Calculated properties

Calculations on Ga2AlInTeSe3 [Cm] ((100) in-plane biaxial strain of +1.6%, no out-of-plane cell relaxation) with r²SCAN+D3(BJ) yield a strain-induced change in total energy of 4.467 meV/atom and an average in-plane normal stress (+ tensile, − compressive) of 1.566 GPa. With GGA-PBEsol, we obtain for ReB2-type RuB2 (under uniaxial strain of +2% in the [0001] direction) (remark: doubtful) a strain-induced change in total energy of 8.179 meV/atom. With GGA-PBEsol, we obtain for GeSi2 [P-3m1] (+3% biaxial strain in the (0001) plane) a strain-induced change in total energy of 22.16 meV/atom and an average in-plane normal stress (+ tensile, − compressive) of 5.456 GPa. Calculations on rocksalt MgSe [Fm-3m] (under uniaxial strain of -3% in the [111] direction) with OFR2 yield a strain-induced change in total energy of 6.557 meV/atom and a σ (uniaxial, tension positive) of -3.447 GPa. Calculations on LiInSSe [I212121] (-3% uniaxial strain along [100]) with PET-MAD-S 1.6 (machine-learned potential) yield a strain-induced change in total energy of 1.680 meV/atom and a σ (uniaxial, tension positive) of -0.711 GPa. With GGA-PBEsol, we obtain for Ir2RhAl3 [Cmmm] (-2% biaxial strain in the (001) plane) a strain-induced change in total energy of 10.03 meV/atom and an average in-plane normal stress (+ tensile, − compressive) of -4.903 GPa. With GGA-PBEsol, we obtain for HgMgNa2F6 [R3] (under uniaxial strain of +1% in the [1-100] direction) a strain-induced change in total energy of 0.236 meV/atom and a σ (uniaxial, tension positive) of 0.566 GPa. Calculations on Sr2OPo [P4/nmm] (+1.5% shear deformation between [001] and [110]) with mBEEF yield a strain-induced change in total energy of 0.281 meV/atom and a shear component of the stress tensor of 0.214 GPa. With r²SCAN, we obtain for Cd3Mg2Se3Te2 [R3m] (under uniaxial strain of -1.2% in the [0001] direction) a strain-induced change in total energy of 0.767 meV/atom and a σ (uniaxial, tension positive) of -0.670 GPa. Calculations on ZnAg2SiS4 [I-4] (under uniaxial strain of -0.8% in the [110] direction) with PET-OMat-S (machine-learned potential) yield a strain-induced change in total energy of 0.304 meV/atom and a σ (uniaxial, tension positive) of -0.555 GPa. Calculations on phase III KNO3 (+0.5% biaxial strain parallel to (10-10)) with GGA-PBEsol yield a strain-induced change in total energy of -0.069 meV/atom and an average in-plane normal stress (+ tensile, − compressive) of 0.130 GPa. Calculations on ZnGeO3 [Amm2] (+1% uniaxial strain along [010]) with rigid-ion Morse (force field) yield a strain-induced change in total energy of 0.858 meV/atom and a σ (uniaxial, tension positive) of 1.968 GPa. With EAM (force field), we obtain for Cu4AgTi [F-43m] (+4.5% shear deformation between [001] and [110]) a strain-induced change in total energy of 5.130 meV/atom and a shear component of the stress tensor of 2.627 GPa. With PET-OMat-S (machine-learned potential), we obtain for 1T-PdTe2 (uniaxially strained by -2.25% along [0001], zero transverse strain) a strain-induced change in total energy of 2.985 meV/atom and a σ (uniaxial, tension positive) of -1.680 GPa. Calculations on ilmenite-type TiNiO3 (under uniaxial strain of +1.5% in the [1-100] direction) with rigid-ion Morse (force field) (remark: not the ground state) yield a strain-induced change in total energy of 1.865 meV/atom and a σ (uniaxial, tension positive) of 3.811 GPa. Calculations on Li2KRbSe2 [P4mm] (-1.5% biaxial strain parallel to (110)) with LDA yield a strain-induced change in total energy of 2.260 meV/atom and an average in-plane normal stress (+ tensile, − compressive) of -1.064 GPa.